Calculated properties

Compound & System & Functional & Remark & Pressure coefficient of the energy separation from the VBM up to the (+4/+3) level [meV/GPa] & Shift per unit pressure of the (+4/+3) trap depth measured from the conduction band edge, E$_C$ − E$_T$ [meV/GPa] \\
\hline
rhombohedral LaAlO$_3$ & nitrogen atom occupying an oxygen lattice site neighboring a nitrogen atom occupying an oxygen lattice site (NO–NO), charge-state-specific ground-state geometry & hybrid DFT (HSE06) & rough, as the host's stress is far from linear; depends on the cell's size; not checked against measurements & -31 & 22 \\